1. Ni_Ru at the RuAl(110)/α-quartz SiO2(0001) coincidence interface with O-terminated SiO2, solute coverage 1 atom per 1.26 nm², 10:6 coincidence cell, 0° rotation, SiO2 strained 1.1% and -1%: r²SCAN (remark: not checked against measurements; an idealized interface, with no sites tried inside the SiO2; the partner has distorted; the host has moments that may be an artifact; the interface was relaxed in a higher electronic state) E_seg at the most stable segregation site, relative to a substitutional site in bulk RuAl (negative if bound) -0.66 eV